At the r2SCAN level, Os(Ti) in tetragonal strontium titanate (defect charge of +4) (remark: such values missed their lab check, which had only other elements) shows an initial-state Sr 3d binding-energy shift from the perfect crystal (mean over 8 atoms 3.5 Å from the defect's centre) of 0.03 eV, an initial-state Ti 2p binding-energy shift from the perfect crystal (one atom 4.0 Å from the defect's centre) of -0.04 eV and an initial-state Ti 2p binding-energy shift from the perfect crystal (one atom 5.5 Å from the defect's centre) of 0.10 eV.